{"compound": "Rb2Li2SeS", "space_group": "Pmm2", "system": "superlattice period 3 + 3", "method": "PET-OMat-S (machine-learned potential)", "atomic volume [Å³ per atom]": 26}
{"compound": "Al3Sn", "space_group": "I4/mmm", "method": "PBE", "remark": "doubtful: it includes the strain energy of another functional's geometry", "formation enthalpy [eV atom⁻¹]": 0.2}
{"compound": "hexagonal LaCl3", "space_group": "P63/m", "measured": "formation enthalpy -263.6 kcal/mol (298 K)", "method": "MACE-MPA-0 (machine-learned potential)", "formation enthalpy [eV atom⁻¹]": -2.6}
{"compound": "InGaSeTe", "system": "two-dimensional structure", "method": "r2SCAN+D3(BJ)", "formation enthalpy [eV atom⁻¹]": -0.5}
{"compound": "AlInGaSb3", "space_group": "P-4m2", "system": "superlattice period 1 + 1", "method": "MACE-MPA-0 (machine-learned potential)", "θ_D from the mean sound velocity [K]": 221.1}
{"compound": "AgAuYTlO4", "space_group": "P3m1", "system": "1 + 1 superlattice", "method": "PBEsol", "remark": "doubtful", "electronic DOS in a window of about ±0.4 eV centered on the Fermi energy [states/eV per atom]": 0.105}
{"compound": "InTe", "system": "sheet, two layers, parallel, Te over In", "method": "r2SCAN+rVV10", "valence band maximum below the vacuum level [eV]": 5.3}
{"compound": "AlGaCO", "space_group": "P3m1", "system": "superlattice period 3 + 3", "method": "MACE-MPA-0 (machine-learned potential)", "Voigt–Reuss–Hill shear modulus [GPa]": 59.88, "VRH Young's modulus [GPa]": 155.0}
{"compound": "Cu", "method": "LDA (VWN)", "electronic DOS in a window of about ±0.4 eV centered on the Fermi energy [states/eV per atom]": 0.307}
{"compound": "Mg3In3Ge2", "space_group": "Pm", "method": "PET-MAD-S 1.6 (machine-learned potential)", "atomic volume [Å³ per atom]": 22}
{"compound": "Pb2Sn2SeSTe2", "space_group": "P4/mmm", "system": "superlattice period 2 + 2", "method": "LDA", "theoretical bandgap energy [eV]": 0.0}
{"compound": "CdMgSSe", "space_group": "P3m1", "method": "PBEsol", "directionally averaged hole effective mass (harmonic mean) [m0]": 0.483}
{"compound": "vacancy-ordered double perovskite Cs2SnCl6", "space_group": "Fm-3m", "method": "PBEsol", "remark": "doubtful", "directionally averaged hole effective mass (harmonic mean) [m0]": 1.676}
{"compound": "ZrTiSe4", "space_group": "P-3m1", "method": "LDA", "theoretical bandgap energy [eV]": 0.0}
{"compound": "Hf2Co4SiGe", "space_group": "P4/mmm", "system": "superlattice period 1 + 1", "method": "RPBE", "electronic DOS in a window of about ±0.4 eV centered on the Fermi energy [states/eV per atom]": 0.759}
{"compound": "In2AlGaSb4", "space_group": "R3m", "system": "2 + 2 superlattice", "method": "PBE+D3(BJ)", "atomic volume [Å³ per atom]": 32}